With optB88-vdW//rev-vdW-DF2, we obtain for Ru(dmbd)(CO)3 adsorbed on Ru(0001) precovered with 3.8 NH per nm² (1.59 nm² cell, dmbd: 2,3-dimethylbutadiene) (remark: the same calculation in rev-vdW-DF2 missed its lab check on clean surfaces; a ligand is bound by another atom than usual; an adsorbed state may be short-lived) a weakening of adsorption relative to the clean surface (positive if weaker) of 0.64 eV.